Within B3LYP-D4/C-PCM with no outer waters, Co(C10H12N2O8)(OH)³⁻ (aq) (distorted octahedral, quartet, ligand bound by 2 amine N and 3 carboxyl O; ligand, in any protonation state: ethylenediaminetetraacetate) is found to have a shortest Co–O(carboxyl) bond length of 2.137 Å, a maximum Co–O(carboxyl) bond distance of 2.216 Å, a minimum bond length between Co and the ligand's amino N of 2.234 Å, a longest Co–amine N bond length of 2.250 Å and a length of the Co–O(H) bond of 1.986 Å.